DFT results

compound & space group & functional & mean electron effective mass [electron masses] \\
\hline
KAlH$_2$ & Cmcm, no. 63 & DFT (r2SCAN) & 0.30 \\
Ba$_2$CdIrO$_6$ & Fm$\bar{3}$m, no. 225 & DFT (r2SCAN) & 3.50 \\
C$_{20}$H$_{28}$S$_4$ & P$\bar{1}$, no. 2 & r²SCAN+rVV10 & 1.60 \\
CoO$_2$ (cobalt dioxide) & Pnma, no. 62 & r²SCAN+U & 2.80 \\
LiZrNiGa & F$\bar{4}$3m, no. 216 & DFT (r2SCAN) & 1.10 \\
elpasolite Cs$_2$LiLuCl$_6$ & - & r²SCAN+rVV10 & 1.30 \\
Cs$_2$KRh(CN)$_6$ & P2$_1$/c, no. 14 & HSE06 with spin–orbit coupling & 21.00 \\
LaAuOTe & P4/nmm, no. 129 & DFT (r2SCAN) & 0.30 \\
Cs$_3$Rb$_2$PuO$_6$ & C2/m, no. 12 & DFT (r2SCAN) & 28.00 \\
AgSiF6 & P-1 & DFT (r2SCAN) & 18.00 \\
Ca$_2$ScPuN$_4$ & P2/m, no. 10 & DFT (r2SCAN) & 1.80 \\
RbTlF4 & Pbcm & DFT (r2SCAN) & 0.76 \\
AcWO4F & C2/m & DFT (r2SCAN) & 1.60 \\
Mg$_6$ZnMnO$_8$ & P4/mmm, no. 123 & r²SCAN+U & 0.35 \\
Cd$_2$MnPaO$_6$ & P$\bar{1}$, no. 2 & r²SCAN+U & 5.10 \\
La$_3$SbO$_7$ & Cmcm, no. 63 & DFT (r2SCAN) & 0.71 \\
MnGe$_2$O$_6$ & P4$_2$/mnm, no. 136 & r²SCAN+U & 0.76 \\
NaSCN (sodium thiocyanate) & Pnma, no. 62 & DFT (r2SCAN) & 1.50 \\
BaHgBe$_2$F$_8$ & C2/m, no. 12 & DFT (r2SCAN) & 1.20 \\
C12H6N4 & C2/c & r²SCAN+rVV10 & 2.90 \\
cubic potassium hexabromopalladate(IV) & - & r²SCAN+rVV10 & 0.42 \\
β-BaZr(PO$_4$)$_2$ & - & DFT (r2SCAN) & 0.98 \\
Sm2ReO5 & P4/n & DFT (r2SCAN) & 1.10 \\
Rb$_2$IF$_5$ & P$\bar{1}$, no. 2 & DFT (r2SCAN) & 5.60 \\
ZnIr$_2$Se$_4$ & Fd$\bar{3}$m, no. 227 & DFT (r2SCAN) & 0.31 \\
AuGe$_{12}$Si$_{16}$P$_3$ & P1, no. 1 & DFT (r2SCAN) & 0.33 \\
LiBC$_4$O$_8$ & Pnma, no. 62 & DFT (r2SCAN) & 6.50 \\
Na(H$_3$PO$_4$)(H$_2$PO$_4$) (hemisodium phosphate) & P2$_1$/c, no. 14 & DFT (r2SCAN) & 0.55 \\
TcBr$_2$ (technetium dibromide) & C2/m, no. 12 & r²SCAN+rVV10 & 0.73 \\
CsCeGeSe$_4$ & P2$_1$, no. 4 & r²SCAN+rVV10 & 4.00 \\
HgAl$_2$Te$_3$S & P1, no. 1 & r²SCAN+rVV10 & 0.24 \\
LiBaTmCl6 & P-31c & r²SCAN+rVV10 & 2.80 \\